Calculated properties

| Crystal | Case | Theory | Remark | ΔE_seg, most stable site, referenced to the like site in bulk CuAl2 (negative for binding) [eV] |
|---|---|---|---|---|
| Mn substituting for Cu at the Σ5 (310)[001] symmetric tilt grain boundary in θ-CuAl2 | 1.1 solute atoms per nm² | r²SCAN | not checked against measurements; may include another fault beside the boundary; the solute's site lies off the boundary plane | 0.06 |